First-principles data

wurtzite GaN with Y on 16.7% of the cation sites, (0001) film at -2% biaxial strain, one quasi-random Ga40Y8N48 cell; DFT (r2SCAN) (remark: the same calculation in r2SCAN+rVV10 missed its lab check); basal-plane high-frequency permittivity ε_∞,11, 3 ∥ c: 5.64; high-frequency relative permittivity ε_∞ along c: 5.86